iron indium oxide FeInO<sub>3</sub> [#155] / AM05 / net magnetization 0.0 μB per atom
Sc5AlN6 [P31m] / PET-OMAD-S (machine-learned potential) (remark: without LO-TO splitting) / highest-frequency Γ mode without LO–TO splitting 661 cm⁻¹
ZrPtP2Cl2 [Pm] / PBE+D3(BJ) (remark: without LO-TO splitting) / highest-frequency Γ mode without LO–TO splitting 350 cm⁻¹
Sc2GeHfO7 [Cm], +2% biaxial strain in the (001) plane, other dimensions held / PET-MAD-S 1.6 (machine-learned potential) / E(ε) − E(0) 10.70 meV/atom / mean in-plane stress (negative in compression) 6.104 GPa
LiInAuSn [F-43m] / PET-OMat-S (machine-learned potential) / atomic volume 21 Å³/atom
hafnium tungsten molybdenum nitride HfW<sub>3</sub>Mo<sub>2</sub>N<sub>6</sub> [#12] / SevenNet-0 (machine-learned potential) / Voigt–Reuss–Hill shear modulus 124.7 GPa / Hill Young's modulus E<sub>H</sub> 336.2 GPa
ordered W<sub>0.75</sub>Mo<sub>0.25</sub>Se<sub>1.75</sub>Te<sub>0.25</sub> [#156] / DFT (LDA) / average electron effective mass 0.55 m_e
C15 V<sub>2</sub>Zr / SCAN / density of states within about 0.2 eV of the Fermi energy 1.919 states/eV per atom
PtS<sub>2</sub>Se<sub>2</sub>Zr, sheet, +3.2% biaxial strain in its plane / GFN1-xTB (tight binding) / m<sub>h</sub>* (harmonic average over directions) 1.201 m_e / E(ε) − E(0) 11.87 meV/atom / mean normal membrane stress (tension positive) 1.516 N/m
BiFeO<sub>6</sub>PbTi [#44] / DFT (r2SCAN) / largest Bi–ligand distance in the first coordination shell 2.274 angstrom
ordered PtGe<sub>0.5</sub>Si<sub>0.5</sub> [#4] / MACE-MPA-0 (machine-learned potential) (remark: doubtful) / atomic volume 16 Å³/atom
zinc mercury sulfide Zn<sub>5</sub>HgS<sub>6</sub> [#156], on the lattice of Cd5HgS6 / PBE0@PBE / theoretical lowest direct band-gap energy E<sub>dir</sub> 2.094 eV